1. clean (0001) surface of ruthenium, Cl atom (bonded to 3 Ru of the surface; one of 2 alike) of the adsorbed product of the step WCl4* → WCl3* + Cl* (earlier: WCl5 dissociates at its bond to Cl), surface coverage 0.99 nm⁻²: RPBE ΔSCF on r²SCAN+rVV10 geometries (remark: not checked against measurements; the product may have lower forms) Cl 2p3/2 binding energy shift relative to Cl bonded to H in gas-phase HCl (work function of the adsorbate-free surface added) -3.61 eV
2. dried amorphous SiO2, with strained, exposed Si and 1.4 free OH per nm², Cl atom (in Cl3Hf; bonded to Hf; one of 3 alike) of reacted HfCl4 (split into Cl3Hf (on O) and Cl (on Si)), coverage 0.69 per nm²: PBEsol ΔSCF on r²SCAN+rVV10 geometries (remark: not checked against measurements; one small patch, and a learned potential made the glass; the surface is metastable, as it has a lower form; other products may be lower) Cl 2p3/2 CLS vs. Hf-bonded Cl in gas-phase HfCl$_{4}$ -0.76 eV